DFT results

r²SCAN+rVV10 gives InCs3As2 (Pbca) a shear modulus of 6 GPa and a Young's modulus of 15 GPa.